First-principles data

- B6As5N (P31m): DFT (LDA) (remark: doubtful: it includes the strain energy of another functional's geometry) mixing energy relative to BN and BAs in the P63mc structure 199.3 meV per atom
- B6AsN5 (P31m): RPA@r2SCAN mixing energy relative to BN and BAs in the P63mc structure 459.2 meV per atom